Simulation summary

Li7MoO6 [P1] by r2SCAN+U → net magnetization 0.07 Bohr magnetons per atom
CuLa4Si3 [Pmm2, No. 25] by r2SCAN → net magnetization 0.00 Bohr magnetons per atom
Sc2MnMgO6 [R-3, No. 148] by r2SCAN+U → net magnetization 0.30 Bohr magnetons per atom
Co2Y2GeSiC [Cm, No. 8] by r2SCAN → net magnetization 0.00 Bohr magnetons per atom
BiLa6S4 [Cmcm, No. 63] by r2SCAN+rVV10 → net magnetization 0.00 Bohr magnetons per atom
PuPtPbO6 [P-31c, No. 163] by r2SCAN → net magnetization 0.00 Bohr magnetons per atom
In2ScLa6 [C2/m, No. 12] by r2SCAN → net magnetization 0.00 Bohr magnetons per atom
Sc5Bi2 [Cmcm] by r2SCAN → net magnetization 0.10 Bohr magnetons per atom
PtFe2 [Pnma, No. 62] by r2SCAN → net magnetization 2.11 Bohr magnetons per atom
Cs3Li2YBr9 [P-3m1] by r2SCAN+rVV10 → net magnetization 0.07 Bohr magnetons per atom
K2Os3WO12 [Cm] by r2SCAN → net magnetization 0.00 Bohr magnetons per atom
CuPd4Fe3 [I4/mmm, No. 139] by r2SCAN → net magnetization 1.39 Bohr magnetons per atom
MnTlIO6 [P312, No. 149] by r2SCAN → net magnetization 0.00 Bohr magnetons per atom
PtPdTi2 [P4/mmm, No. 123] by r2SCAN → net magnetization 0.00 Bohr magnetons per atom
RbCuInF6 [Imma] by r2SCAN+U → net magnetization 0.00 Bohr magnetons per atom
Co2La2Cl [P-6m2, No. 187] by r2SCAN → net magnetization 0.51 Bohr magnetons per atom
Al2Pd5Pu [I4/mmm, No. 139] by r2SCAN → net magnetization 0.00 Bohr magnetons per atom
CuEuLaS3 [Pnma, No. 62] by r2SCAN → net magnetization 1.17 Bohr magnetons per atom
C6H16Cu2N2O12 [P-1] by r2SCAN+rVV10 → net magnetization 0.00 Bohr magnetons per atom
In5TaTi6 [Cmmm, No. 65] by r2SCAN → net magnetization 0.00 Bohr magnetons per atom
Cs2AcNp2O7 [P21] by r2SCAN+U → net magnetization 0.00 Bohr magnetons per atom
UTl2LiSe4 [P2/m, No. 10] by r2SCAN+rVV10 → net magnetization 0.00 Bohr magnetons per atom
MoCdSbO6 [P42nm, No. 102] by r2SCAN+U → net magnetization 0.00 Bohr magnetons per atom
double perovskite WFeLaNaO6 by r2SCAN+U → net magnetization 0.00 Bohr magnetons per atom